Computed values

Calculations on the reaction MoCl5 → MoCl4* + Cl* at a full inhibitor layer of (dimethylamino)trimethylsilane (bound by SiMe3(NMe2) → SiC5H14N* + ½ H2; 1.9 per nm²), less one molecule per cell, on bare Ru(0001) (1.57 nm² cell, gas at 10 Pa) with transition-state theory on rev-vdW-DF2//r2SCAN+rVV10 (remark: not checked against measurements; its electronic state is in doubt; with estimated vibrations) yield an activation energy of the reaction from the adsorbed state, from the local Arrhenius slope at 400 °C of 0.58 eV, a log10[k(400 °C)/s⁻¹] for the adsorbed precursor state reacting of 8.8 and a log10 of forward reaction events per site per second at 400 °C, disregarding the reverse reaction of 4.1.

With transition-state theory on optB88-vdW//r2SCAN+rVV10, we obtain for the reaction Mo(CO)6 → Mo(CO)5* + CO at a full inhibitor layer of benzotriazole (bound by benzotriazole + OH* → C6H4N3* + H2O; 2.1 per nm²), less one molecule per cell, on amorphous SiO2 surface with an OH density of 4.1 nm⁻² (supercell area 1.45 nm², p_gas = 10 Pa) (remark: not checked against measurements; one patch of a glass that a learned potential made; the reference layer relaxed to a lower form; the slab has a lower form; with estimated vibrations) an activation energy of the reaction from the adsorbed state, from the local Arrhenius slope at 250 °C of 1.28 eV, a log10[k(250 °C)/s⁻¹] for the adsorbed precursor state reacting of 0.6, a log10 of the backward rate constant (s⁻¹) at 250 °C of 6.2, an Arrhenius activation energy for desorption of the gaseous product at 250 °C of 0.28 eV, a base-10 logarithm of the product desorption rate constant in s⁻¹ at 250 °C of 10.8 and a log10 of the probability of reaction per gas-surface collision at 250 °C of -9.5.

With transition-state theory on r2SCAN+rVV10, we obtain for the reaction Mo(PhEt)2 → C16H19Mo* + H* (by C-H scission; Mo(PhEt)2 = bis(ethylbenzene)molybdenum) at a full inhibitor layer of butylphosphonic acid (bound by BuPO3H2 → PC4H10O3* + ½ H2; 5.4 per nm²), less one molecule per cell, on pristine W(110) (supercell area 1.48 nm², p_gas = 10 Pa) (remark: not checked against measurements; an unconfirmed saddle; the reference layer relaxed to a lower form; with estimated vibrations) an activation energy of the reaction from the adsorbed state, from the local Arrhenius slope at 250 °C of 1.95 eV, a log₁₀ of the Arrhenius prefactor for the surface reaction starting from the adsorbed state, in s⁻¹, at 250 °C of 11.6, a log10[k(250 °C)/s⁻¹] for the adsorbed precursor state reacting of -7.1, a log10 of the backward rate constant (s⁻¹) at 250 °C of 8.5 and a log10 of the probability of reaction per gas-surface collision at 250 °C of -20.7.

With transition-state theory on ωB97M-V//r2SCAN+rVV10, we obtain for the reaction O-H* + BuCHCH2 → O-(BuCHCH2·H)* (BuCHCH2 = 1-hexene) on amorphous HfO2 surface with an OH density of 6.7 nm⁻² (supercell area 1.19 nm², p_gas = 10 Pa) (remark: r2SCAN+rVV10 missed its lab check on sticking probabilities; one patch of a glass that a learned potential made) an activation energy of the reaction from the adsorbed state, from the local Arrhenius slope at 250 °C of 2.05 eV, a log10[k(250 °C)/s⁻¹] for the adsorbed precursor state reacting of -9.6 and a log10 of forward reaction events per site per second at 250 °C, disregarding the reverse reaction of -14.1.

Calculations on the reaction N-H* + Mo(NtBu)2(NMe2)2 → N-Mo(NtBu)2(NMe2)* + HNMe2 (Mo(NtBu)2(NMe2)2 = bis(tert-butylimido)bis(dimethylamido)molybdenum) on amorphous Si3N4 with 4.3×10¹⁴ cm⁻² NH2 and 4.3×10¹⁴ cm⁻² NH (supercell area 2.33 nm², p_gas = 10 Pa) with transition-state theory on rev-vdW-DF2//r2SCAN+rVV10 (remark: this method missed its lab check on sticking probabilities; its edge-sharing tetrahedra may be unusually reactive; one patch of a glass that a learned potential made; the slab has a lower form) yield an activation energy of the reaction from the adsorbed state, from the local Arrhenius slope at 250 °C of 0.64 eV, a log10[k(250 °C)/s⁻¹] for the adsorbed precursor state reacting of 3.8, a log10 of the backward rate constant (s⁻¹) at 250 °C of 11.7 and a log10 of the probability of reaction per gas-surface collision at 250 °C of -7.3.

Calculations on the reaction Mo-[C3H7Si]* + MoCl5 → Mo-MoCl4* + [C3H7Si]Cl at a full inhibitor layer of trichloro(propyl)silane (bound by Si(nPr)Cl3 → SiC3H7* + 3 Cl*; 2.0 per nm²) on bare Mo(110) (1.54 nm² cell, gas at 10 Pa) with transition-state theory on optB88-vdW//r2SCAN+rVV10 (remark: not checked against measurements; a higher saddle may lie on the way; from a constrained structure, not a true saddle; with estimated vibrations) yield an activation energy of the reaction from the adsorbed state, from the local Arrhenius slope at 400 °C of 1.46 eV, a log10[k(400 °C)/s⁻¹] for the adsorbed precursor state reacting of 2.3 and a log10 of forward reaction events per site per second at 400 °C, disregarding the reverse reaction of 1.1.

With transition-state theory on HSE06-D3(BJ)//r2SCAN+rVV10, we obtain for the reaction WF5* + H2 → WHF4* + HF on amorphous Al2O3 with 7.2 OH per nm², carrying the product of O-H* + WF6 → O-WF5* + HF (1.11 nm² cell, gas at 10 Pa) (remark: not checked against measurements; one patch of a glass that a learned potential made; the precursor's own reaction is doubtful; the slab has a lower form) an activation energy of the reaction from the adsorbed state, from the local Arrhenius slope at 250 °C of 1.72 eV, a log10[k(250 °C)/s⁻¹] for the adsorbed precursor state reacting of -5.6, a log10 of the backward rate constant (s⁻¹) at 250 °C of 3.1, an Arrhenius activation energy for desorption of the gaseous product at 250 °C of 0.75 eV, a base-10 logarithm of the product desorption rate constant in s⁻¹ at 250 °C of 8.6 and a log10 of the probability of reaction per gas-surface collision at 250 °C of -18.8.